Calculated properties

hübnerite (manganese tungstate), neutral W monovacancy, 24-atom cell, from the pure elements / rSCAN (remark: doubtful: it includes the strain energy of another functional's geometry) / formation energy E$_{f}$: 9.24 eV
Au2CuIn2Sn (P-4m2), Al substituting for In (4-fold site), 1 in 8 / DFT (r2SCAN) / density of electronic states g(E) within roughly 0.4 eV on either side of the Fermi level: 0.353 states/eV per atom
Al8P5Sb3 (Amm2), Ge substituting for P (site 1 of 4), 1 in 20 / DFT (PBEsol) / energy of substitution: 1.55 eV
RbCoBiCl6 (P312), (11-20) surface, 13.4 Å film / DFT (PBEsol) (remark: doubtful: the cell isn't fully relaxed) / largest on-site spin moment: 2.471 μB
thallium iron bromide TlFeBr$_{3}$ (Pnma, No. 62), (001) surface, 7.5 Å film / hybrid DFT (HSE06) / ionisation energy: 6.48 eV
V3CrMn (Cmcm), (001) surface, 4.0 Å film / DFT (PBEsol) / WF: 4.69 eV
rubidium copper bromide RbCu$_{2}$Br$_{3}$ (Cmcm, No. 63), neutral Cu monovacancy, 24-atom cell, from the pure elements / r2SCAN+D3(BJ) (remark: doubtful: it includes the strain energy of another functional's geometry) / formation energy E$_{f}$: -0.09 eV
MgPtTe (F-43m), Se substituting for Te, 1 in 8 / revTPSS (remark: doubtful: it includes the strain energy of another functional's geometry) / energy of substitution: 0.32 eV
Y-Sc-Pd-Zn compound YSc$_{2}$Pd$_{4}$Zn (R$\bar{3}$m, No. 166), (11$\bar{2}$0) surface, 4.6 Å film / DFT (PBEsol) / surface energy σ: 1.22 J/m2
InGa7P5As3 (Pm), N substituting for P (site 1 of 5), 1 in 10 / DFT (PBEsol) / energy of substitution: 1.34 eV
GdOs2 (P63/mmc), (10-10) surface, 13.7 Å film / DFT (r2SCAN) / WF: 3.16 eV
HoSI (Pmmn, No. 59) / r2SCAN+D3(BJ) / total magnetic moment per atom: 1.33 μB per atom
Ca-Zn-Al compound Ca$_{4}$Zn$_{2}$Al (R$\bar{3}$m, No. 166) / PET-MAD-S 1.6 (machine-learned potential) / atomic volume: 28.2 A^3/atom
Y-Ir-Bi compound YIrBi (P$\bar{6}$2m, No. 189) / DFT (r2SCAN) / atomic volume: 22.4 A^3/atom
orthorhombic calcium zirconate (Pnma, No. 62), Rh-on-Ca substitution, 1 in 8 / hybrid DFT (HSE06) (remark: doubtful) / theoretical maximum bandgap in the neighbourhood of the Fermi energy: 2.969 eV
Pb$_{2}$Ti$_{4}$O$_{9}$ClF (Cm, No. 8) / DFT (r2SCAN) / formation enthalpy: -2.86 eV per atom
GeSi5 (P63mc), neutral Si vacancy (site 3 of 5), 48-atom cell, Ge-rich / hybrid DFT (HSE06) (remark: doubtful: it includes the strain energy of another functional's geometry) / formation energy E$_{f}$: 3.15 eV
platinum palladium cobalt silicide Pt$_{3}$PdCo$_{2}$Si$_{6}$ (Pmm2, No. 25) / PET-OMat-S (machine-learned potential) / atomic volume: 13.6 A^3/atom
Hf2AgCu (P4mm), (110) surface, 14.1 Å film / r2SCAN+SOC / density of electronic states g(E) within roughly 0.2 eV on either side of the Fermi level: 0.625 states/eV per atom
strontium lanthanum telluride Sr$_{2}$LaTe$_{3}$, (11$\bar{2}$0)-oriented film, about 9 Å thick ({110} on the underlying cubic axes) / HISS+SOC / theoretical VBM–CBM gap: 0.00 eV
HfTa$_{2}$SiGe (Pmc2$_{1}$, No. 26) / SCAN+rVV10 / atomic volume: 16.3 A^3/atom
ordered Cd$_{0.75}$Hg$_{0.25}$S (P1, No. 1) / DFT (r2SCAN) / unit cell dimension a: 4.174 Å / b-axis lattice constant: 7.964 Å / unit cell dimension c: 12.95 Å
CaYO$_{2}$Cl (C2/m, No. 12), (010) surface, 5.9 Å film / HISS / electron affinity: 1.20 eV
zinc telluride (R$\bar{3}$m, No. 166), neutral Te monovacancy, 28-atom cell, Te-rich / HSE06+D3(BJ) / formation energy E$_{f}$: 2.72 eV
W-Rh compound WRh$_{3}$ (I4/mmm, No. 139), (100) surface, 7.6 Å film / SOGGA / WF: 4.95 eV
Mg3RhPt2 (P-3m1) / SevenNet-0 (machine-learned potential) / lowest Γ-point phonon frequency excluding acoustic modes (imaginary reported as negative): 43.05 cm-1
β-Y2Si2O7 (C2/m), Li substituting for Si, 1 in 6 / r2SCAN0 / theoretical maximum bandgap in the neighbourhood of the Fermi energy: 3.102 eV / theoretical energy gap between occupied and unoccupied states: 2.558 eV / net magnetic moment of the simulation cell (spin only): 3 μB / largest on-site spin moment: 0.796 μB
Ti-Fe-Ga compound Ti$_{3}$Fe$_{4}$Ga (P4/mmm, No. 123), (110) surface, 4.1 Å film / SOGGA (remark: doubtful) / WF: 4.27 eV
hafnium tin sulfide Hf$_{2}$SnS$_{6}$, neutral S monovacancy in a sheet, 36-atom cell / hybrid DFT (HSE06) / thickness between the outermost atoms: 3.227 Å / average nearest-neighbor outward relaxation at the defect site: 0.208 Å / maximum host-atom displacement Δr$_{max}$: 0.529 Å
ordered Ga$_{1.5}$Al$_{0.5}$Se$_{0.5}$Te$_{2.5}$ (Cm, No. 8), (010) surface, 4.1 Å film / hybrid DFT (HSE06) / ionisation energy: 5.99 eV
strontium copper germanide SrCuGe (P6$_{3}$/mmc, No. 194) / hybrid DFT (HSE06) / theoretical VBM–CBM gap: 0.00 eV
barium iridium germanide Ba$_{3}$Ir$_{4}$Ge$_{16}$ (Fmmm, No. 69), neutral Ge monovacancy (site 4 of 4), 46-atom cell / DFT (r2SCAN) / density of electronic states g(E) within roughly 0.4 eV on either side of the Fermi level: 0.414 states/eV per atom